At the PBEsol level, the (010) surface of FePt3Ga (C2/c) (21.7 Å film) shows a surface energy γ of 2.2 J/m^2. At the LDA level, NiPS(010) surface (#29) (11.0 Å film) (remark: doubtful: it includes the strain energy of another functional's geometry) shows a surface energy γ of 0.6 J/m^2. According to HSE06, the (10-10) surface of Ti2Ge (P-62m) (17.9 Å film) (remark: doubtful: it includes the strain energy of another functional's geometry) has a surface energy γ of 2.4 J/m^2. At the PBEsol level, yttrium monocarbide(010) surface (#12) (3.5 Å film) shows a surface energy γ of 1.4 J/m^2. According to r²SCAN+D3(BJ), Y2Au(001) surface (#62) (13.3 Å film) has a surface energy γ of 1.4 J/m^2. At the PET-MAD-S 1.6 (machine-learned potential) level, Au3Ag2In2(001) surface (#2) (19.8 Å film) shows a surface energy γ of 0.8 J/m^2. At the HSE12s level, Ru5PdGa6(001) surface (#71) (12.7 Å film) (remark: doubtful: it includes the strain energy of another functional's geometry) shows a surface energy γ of 2.2 J/m^2. At the HSEsol level, the (010) surface of Cs2Li3At5 (C2/m) (9.6 Å film) (remark: doubtful: it includes the strain energy of another functional's geometry) shows a surface energy γ of 0.1 J/m^2. According to PET-OMAD-S (machine-learned potential), the (010) surface of Y6Zn5Al (Cmmm) (22.5 Å film) has a surface energy γ of 1.0 J/m^2. According to optPBE-vdW, the (100) surface of Ag7Cu (Cmmm) (19.4 Å film) (remark: doubtful: it includes the strain energy of another functional's geometry) has a surface energy γ of 1.1 J/m^2. According to HSE06, MgCd3STe3(11-20) surface (#160) (4.5 Å film) has a surface energy γ of 0.2 J/m^2. At the HSE06 level, Y4RuPt3(110) surface (#123) (12.1 Å film) (remark: doubtful: it includes the strain energy of another functional's geometry) shows a surface energy γ of 1.3 J/m^2. At the PET-OMAD-S (machine-learned potential) level, ordered Mg0.5Cd0.5S(010) surface (#33) (12.2 Å film) shows a surface energy γ of 0.5 J/m^2. At the r2SCAN level, Sr3Zn2Sn2(010) surface (#71) (12.0 Å film) shows a surface energy γ of 0.9 J/m^2. According to PBEsol, the (101) surface of NbRh (P4/mmm) (4.6 Å film) (remark: doubtful: the cells may differ in a second way, such as a distortion that only some of them made, so their differences needn't come from the stated change) has a surface energy γ of 2.3 J/m^2. At the r²SCAN+SOC level, BaYCuSe3(010) surface (#11) (6.1 Å film) (remark: doubtful: it includes the strain energy of another functional's geometry) shows a surface energy γ of 0.8 J/m^2. At the AM05 level, Y3C2(11-20) surface (#166) (7.2 Å film) (remark: doubtful: it includes the strain energy of another functional's geometry) shows a surface energy γ of 1.5 J/m^2. According to r2SCAN, WRhPt(100) surface (#107) (6.9 Å film) has a surface energy γ of 2.8 J/m^2. According to r2SCAN, La2PtAs(001) surface (#63) (8.7 Å film) has a surface energy γ of 1.1 J/m^2. At the PBEsol level, the (10-10) surface of LiF2H (R-3m) (5.2 Å film) shows a surface energy γ of 0.5 J/m^2. According to r²SCAN+SOC, La8AgCu2(010) surface (#12) (7.7 Å film) (remark: doubtful: it includes the strain energy of another functional's geometry) has a surface energy γ of 0.8 J/m^2. According to r²SCAN+D3(BJ)-ATM, Na2SrO2(11-20) surface (#164) (11.2 Å film) has a surface energy γ of 1.1 J/m^2. According to r2SCAN, YCo2Ga2(100) surface (#129) (4.0 Å film) (remark: doubtful: it includes the strain energy of another functional's geometry) has a surface energy γ of 1.4 J/m^2. According to r2SCAN, RhSn4(001) surface (#142) (5.8 Å film) has a surface energy γ of 0.6 J/m^2. At the PET-MAD-S 1.6 (machine-learned potential) level, tellurium(311) surface (#221) (9.5 Å film) shows a surface energy γ of 0.2 J/m^2. At the BEEF-vdW level, V5Ru2(100) surface (#12) (13.9 Å film) (remark: doubtful: it includes the strain energy of another functional's geometry) shows a surface energy γ of 3.2 J/m^2. According to SevenNet-l3i5 (machine-learned potential), the (100) surface of LaSc2Al2 (P4/mbm) (4.3 Å film) has a surface energy γ of 1.1 J/m^2. According to MACE-MPA-0 (machine-learned potential), KRuPb2O6(010) surface (#14) (12.5 Å film) (remark: doubtful) has a surface energy γ of 0.3 J/m^2. According to WC, BaCo2N2(101) surface (#140) (7.5 Å film) (remark: doubtful: it includes the strain energy of another functional's geometry) has a surface energy γ of 1.3 J/m^2. According to PBEsol, thallous chloride(001) surface (#225) (12.7 Å film) has a surface energy γ of 0.1 J/m^2. According to HSE06, polonium(311) surface (#221) (6.0 Å film) (remark: doubtful: it includes the strain energy of another functional's geometry) has a surface energy γ of 0.2 J/m^2. According to HSE06, the (110) surface of MgLaCuZn (F-43m) (4.9 Å film) (remark: doubtful: it includes the strain energy of another functional's geometry) has a surface energy γ of 0.9 J/m^2.